Task: estimate the r2SCAN+rVV10 result for the •Ge≡Ge3 defect near the GeO$_2$/Ge(001) interface (1.5 Å into the Ge from interface 2, total charge 0, reaction: Ge• + H2O → Ge-OH + H) (remark: one path at one site in one model; more than one step, with one saddle converged; not checked against measurements).
Answer: energy of the transition state relative to the neutral dangling bond alone and H2O in the gas 1.22 eV

Q: What does HISS give for trivalent Si (one dangling bond, neighbors Ge, O and Si) near the interface between SiO$_2$ and (001)-oriented Si$_{0.5}$Ge$_{0.5}$ epitaxially strained to Si (0.7 Å into the Si0.5Ge0.5 from interface 2, total charge 0, reaction: Si• + H2O → Si-OH + H) (remark: one path at one site in one model; the bonds that change differ from those named; the released atom ends up bonded, not free; only one step of a longer route, starting from an intermediate; not checked against measurements)?
A: The energy of the transition state relative to the neutral dangling bond alone and H2O in the gas is 0.99 eV.